- aqueous Ge(OGeH3)2(OH)-OGeH3 + HF2⁻ reaction (Ge–O cleavage, GeO2 cluster model), associative pathway, 3 additional explicit waters, etchant concentration 1 mol/L: r2SCAN-D4/SMD//B3LYP-D4 (remark: this method missed its lab check; the change with temperature is unreliable) log10 of the Eyring rate per bond in s⁻¹ (80 °C, 1 mol/L of etchant) 6.4
- Si-O hydrolysis step in acidic wet etching of low-k OSG (modeled by the Si(CH3)(OH)2-OSiH3 cluster) with aqueous H3O⁺, associative pathway, 6 additional explicit waters, etchant concentration 1 mol/L: ωB97M-V/C-PCM//B3LYP-D4 (remark: this method missed its lab check; the change with temperature is unreliable; probably too high, as the hydronium must stay beside the bond) log10 of the Eyring rate per bond in s⁻¹ (80 °C, 1 mol/L of etchant) 0.4, log10 of the Eyring rate per bond in s⁻¹ (160 °C, 1 mol/L of etchant) 1.0
- wet-etch reaction in which aqueous HF2⁻ breaks the Si-Si bond of silicon modeled as a SiH(SiH3)2-SiH3 cluster, no added explicit water, 1 mol L⁻¹ etchant, direct reaction path bypassing any adduct: r2SCAN-D4/SMD//B3LYP-D4 (remark: this method missed its lab check; the change with temperature is unreliable; B3LYP-D4 and ωB97M-V disagree, so the saddle may be misplaced; a lower path may exist; with so few waters the barrier may be far off) log10 of the Eyring rate per bond in s⁻¹ (80 °C, 1 mol/L of etchant) -0.9
- oxidative attack of aqueous H2O2, together with NH3, on the Ge–Si bond of the SiGe model cluster Ge(SiH3)2(OH)-SiH3, 3 more explicit waters, c(etchant) = 1 mol/L, etchant preassembled, oxidation in multiple steps: PBE0-D3(BJ)/SMD//B3LYP-D4 (remark: this method missed its lab check; the change with temperature is unreliable; ωB97M-V's barriers for Ge and SiGe are far above those from measured etch rates) log10 of the Eyring rate per bond in s⁻¹ (80 °C, 1 mol/L of preassociated etchant) 3.8
- aqueous cleavage of the Zn-O bond of Zn(OH)(H2O)2-OZn(OH)(H2O)2 (a cluster model of an oxide of In, Ga, Zn or Sn, such as IGZO or ITO) by water (helped by NH3), 1 M etchant, +3 explicit H2O, hydrolytic cleavage: ωB97M-V/C-PCM//B3LYP-D4 (remark: this method missed its lab check; the change with temperature is unreliable; the metal has fewer neighbors than in many solids, so may react far more easily than its film; the metal may hold too few waters; ωB97M-V's barriers on metals are below measured ones; forms with a further bridge, which can be much lower, were left out) log10 of the Eyring rate per bond in s⁻¹ (80 °C, 1 mol/L of etchant) 4.0
- hydrolytic cleavage of the silicon–oxygen bond of the SiO2 model compound SiF3-OSiH3 by H2O in an aqueous medium, extra explicit H2O: 2, medium: pure water, mechanism: associative: LC-ωPBE-D3(BJ)/SMD//B3LYP-D4 (remark: this method missed its lab check; the change with temperature is unreliable) log10 of the Eyring rate per bond in s⁻¹ (80 °C, in pure water) 6.0, log10 of the Eyring rate per bond in s⁻¹ (160 °C, in pure water) 5.7
- Hf–N bond scission by H3PO4(aq) in the Hf(OH)3-NHHf(OH)3 cluster model of an oxidized Hf nitride surface, 3 added explicit waters, c(etchant) = 1 mol/L, via initial addition of the new group to the metal: LC-ωPBE-D3(BJ)/SMD//B3LYP-D4 (remark: this method missed its lab check; another path, with a much lower barrier, may be taken instead; rough, as its top isn't a saddle; the metal has fewer neighbors than in many solids, so may react far more easily than its film; the metal may hold too few waters; ωB97M-V's barriers on metals are below measured ones; forms with a further bridge, which can be much lower, were left out) log10 of the Eyring rate per bond in s⁻¹ (25 °C, 1 mol/L of etchant) 1.0
- Hf–N bond scission by HF(aq) in the Hf(OH)3-NH2 cluster model of an oxidized Hf nitride surface, 3 added explicit waters, c(etchant) = 1 mol/L, via initial addition of the new group to the metal: LC-ωPBE-D3(BJ)/SMD//B3LYP-D4 (remark: this method missed its lab check; the change with temperature is unreliable; the metal has fewer neighbors than in many solids, so may react far more easily than its film; the metal may hold too few waters; ωB97M-V's barriers on metals are below measured ones) log10 of the Eyring rate per bond in s⁻¹ (80 °C, 1 mol/L of etchant) 4.2
- Ge-Si bond oxidation of the SiGe model cluster GeH(SiH3)(OH)-SiH3 by aqueous peroxyacetic acid/HF, 3 more explicit waters, c(etchant) = 1 mol/L, etchant preassembled, oxidation in multiple steps: ωB97M-V/C-PCM//B3LYP-D4 (remark: this method missed its lab check; the change with temperature is unreliable; ωB97M-V's barriers for Ge and SiGe are far above those from measured etch rates) log10 of the Eyring rate per bond in s⁻¹ (80 °C, 1 mol/L of preassociated etchant) -1.1
- aqueous SiF3-OSi(NH2)3 + HF reaction (Si–O cleavage, silicon oxynitride cluster model), associative pathway, 3 additional explicit waters, etchant concentration 1 mol/L: ωB97M-V/C-PCM//B3LYP-D4 (remark: this method missed its lab check) log10 of the Eyring rate per bond in s⁻¹ (25 °C, 1 mol/L of etchant) 6.5
- Si–O bond-breaking reaction of the HF2⁻ anion with the zirconium silicate cluster SiF3-OZr(OH)3 in water, associative pathway, 3 additional explicit waters, etchant concentration 1 mol/L: r2SCAN-D4/SMD//B3LYP-D4 (remark: this method missed its lab check; the change with temperature is unreliable; the metal has fewer neighbors than in many solids, so may react far more easily than its film; the metal may hold too few waters; forms with a further bridge, which can be much lower, were left out) log10 of the Eyring rate per bond in s⁻¹ (80 °C, 1 mol/L of etchant) 5.1
- the aqueous cleavage of the Ga-O bond of GaCl2(H2O)-OGa(OH)2(H2O) (a cluster model of Ga2O3) by acid hydrolysis with H3O⁺, 3 further explicit waters, etchant at 1 mol/L, hydrolysis: ωB97M-V/C-PCM//B3LYP-D4 (remark: this method missed its lab check; the change with temperature is unreliable; the metal has fewer neighbors than in many solids, so may react far more easily than its film; the metal may hold too few waters; ωB97M-V's barriers on metals are below measured ones; forms with a further bridge, which can be much lower, were left out) log10 of the Eyring rate per bond in s⁻¹ (80 °C, 1 mol/L of etchant) 9.7, log10 of the Eyring rate per bond in s⁻¹ (160 °C, 1 mol/L of etchant) 9.7